Computed values

Q: What does r²SCAN+rVV10 give for Ag(100) on Cu2ZnGeTe4(100), fit 3 (remark: this method failed a lab check: work of separation)?
A: The work per unit area to separate the interface into two free surfaces is 1.07 J m-2.

Task: estimate the HSE06 + spin-orbit coupling result for a GaAs/InxGa1−xAs (x = 0.1875) heterostructure, pseudomorphic on GaAs(001).
Answer: conduction-band offset (second layer minus the first layer) -0.192 eV, valence-band offset (first layer minus the second layer) -0.0780 eV, computed bandgap of the first layer 1.30 eV and computed bandgap of the second layer 1.03 eV

Task: estimate the r²SCAN+rVV10 result for Im-3m Na(110) on I-42d AgInSe2(110) (remark: this method failed a lab check: work of separation).
Answer: work per unit area to separate the interface into two free surfaces 1.20 J m-2

Task: estimate the r²SCAN with HSE06 band edges result for YSi3 on top of HfO2 (remark: a learned potential made the glass; doubtful).
Answer: hole injection barrier 4.34 eV

Task: estimate the r²SCAN+rVV10 with HSE06 band edges result for the Y5Ge3(10-10)/MgAl2C2(10-11) interface (remark: this method failed a lab check: a barrier's change between two metals on one substrate).
Answer: electron injection barrier 1.06 eV and hole injection barrier 1.47 eV

Q: What does r²SCAN+rVV10 with HSE06 band edges give for P-4m2 InGaSb2(100) [zincblende (110)] on P3121 Se(10-10)?
A: The valence-band offset (film minus the substrate) is 0.152 eV and the conduction-band offset (film minus the substrate) is -1.31 eV.

Q: What does r²SCAN+rVV10 give for Ti2GaN(0001) on GdGaO3(110) (remark: this method failed a lab check: work of separation)?
A: The work per unit area to separate the interface into two free surfaces is 3.60 J m-2.

Task: estimate the r²SCAN+rVV10 result for Fm-3m DyH2(111) on Fd-3m Si(110).
Answer: shortest interatomic distance across the interface 2.72 Å and dipole-induced potential shift at the interface -2.24 eV

Q: What does DFT (r2SCAN) give for orthorhombic Hf2BN in Cmcm, #63?
A: The compression modulus is 231 GPa.

Q: What does r²SCAN+rVV10 give for Gd2Ti2O7(110) on SiO2(100) [I-42d]?
A: The shortest interatomic distance across the interface is 1.64 Å.

Q: What does r²SCAN+rVV10 with HSE06 band edges give for LiO(10-12) on a RbIO3(11-20) substrate?
A: The valence-band offset (film minus the substrate) is 1.39 eV and the conduction-band offset (film minus the substrate) is 2.16 eV.

Task: estimate the r²SCAN+rVV10 with HSE06 band edges result for P63/mmc BaAgP(0001) on Fd-3m Si(100), fit 3.
Answer: valence-band offset (film minus the substrate) 0.475 eV and conduction-band offset (film minus the substrate) 0.0942 eV

Task: estimate the r²SCAN+rVV10 result for Pt(111) on La2O2Se(0001), fit 3 (remark: this method failed a lab check: work of separation).
Answer: work per unit area to separate the interface into two free surfaces 1.47 J m-2

Task: estimate the r²SCAN+rVV10 with HSE06 band edges result for the β-W(100)/Ag2BaGeS4(001) interface (remark: this method failed a lab check: a barrier's change between two metals on one substrate).
Answer: electron injection barrier 0.577 eV and hole injection barrier 1.05 eV

Q: What does r²SCAN+rVV10 give for Nb2O5(100) on SiO2(101) [P4_12_12]?
A: The shortest interatomic distance across the interface is 1.62 Å.

Task: estimate the r²SCAN+rVV10 result for SrGeSe2 in Pmc21.
Answer: computed band gap 0.9 eV

Task: estimate the DFT (r2SCAN) result for La4Rh2Au in I-42d.
Answer: shear modulus 12 GPa and Young's modulus 33 GPa

Task: estimate the r²SCAN+rVV10 with HSE06 band edges result for the NbSb2(20-1)/InS(010) interface (remark: this method failed a lab check: a barrier's change between two metals on one substrate).
Answer: electron injection barrier 0.836 eV and hole injection barrier 1.05 eV

Q: What does r²SCAN+rVV10 give for Ti(0001) on MnPS3(001)?
A: The shortest interatomic distance across the interface is 2.34 Å.

Task: estimate the r²SCAN+rVV10 result for InOBr/Bi2Se3 bilayer.
Answer: binding energy Eb 10.8 meV/Å², separation between the two sheets 3.41 Å and interface dipole (ID) -0.0134 eV

Q: What does r²SCAN+rVV10 with HSE06 band edges give for the ZrS(001)/RbLuSe2(0001) interface (remark: this method failed a lab check: a barrier's change between two metals on one substrate)?
A: The electron injection barrier is 2.64 eV and the hole injection barrier is 0.0162 eV.

Q: What does DFT (r2SCAN) give for the Rh/Si(100) contact?
A: The interfacial energy is -3.94 J m-2.

Q: What does DD-r²SCANH with spin-orbit coupling give for CuCdGaS3 in Cm?
A: The Eg^dir − Eg (DD-r2SCANH) is 0.00 eV.

Q: What does r²SCAN+rVV10 give for Pm-3m CsAu(110) on F-43m InAs(110)?
A: The work per unit area to separate the interface into two free surfaces is 0.550 J m-2, the shortest interatomic distance across the interface is 2.81 Å and the dipole-induced potential shift at the interface is -2.01 eV.

Task: estimate the r²SCAN+rVV10 result for Mo2B(101) on PtCoO2(01-12), fit 2.
Answer: work per unit area to separate the interface into two free surfaces 3.16 J m-2, shortest interatomic distance across the interface 1.96 Å and ΔΦ (film relative to the substrate) -0.937 eV

Q: What does r²SCAN+rVV10 give for MgAg(110) on TiAl(101)?
A: The work per unit area to separate the interface into two free surfaces is 2.29 J m-2, the shortest interatomic distance across the interface is 2.55 Å and the ΔΦ (film relative to the substrate) is -0.223 eV.

Q: What does r²SCAN+rVV10 give for Cu2GeTe3(010) on cubic TaN(100)?
A: The work per unit area to separate the interface into two free surfaces is 0.883 J m-2, the shortest interatomic distance across the interface is 2.84 Å and the ΔΦ (film relative to the substrate) is 1.62 eV.

Q: What does r²SCAN+rVV10 with HSE06 band edges give for the TiN(100)/NdCuS2(110) interface (remark: this method failed a lab check: a barrier's change between two metals on one substrate; 4f levels left out)?
A: The electron injection barrier is 0.319 eV and the hole injection barrier is 1.75 eV.

Task: estimate the r²SCAN+rVV10 result for Fddd Sc2Se3(001) on Fm-3m CdF2(110).
Answer: work per unit area to separate the interface into two free surfaces 1.22 J m-2, shortest interatomic distance across the interface 2.03 Å and dipole-induced potential shift at the interface 1.44 eV

Q: What does r²SCAN+rVV10 give for the interface between Ag(111) and LiYF4(112) (remark: this method failed a lab check: a work of adhesion's change between two substrates)?
A: The reversible work per unit area to separate the interface into two free surfaces is 0.400 J m-2, the adhesion energy Wad (capped at twice the metal's surface energy) is 0.397 J m-2 and the equilibrium contact angle is 133 deg.

Q: What does DFT (r2SCAN) give for the Nb/Ga2AsP(001) contact?
A: The interfacial energy is -0.0539 J m-2.

Task: estimate the r²SCAN+rVV10 with HSE06 band edges result for PrAlO3(0001) on a Si2N2O(110) substrate (remark: 4f levels left out).
Answer: valence-band offset (film minus the substrate) -2.15 eV and conduction-band offset (film minus the substrate) -3.35 eV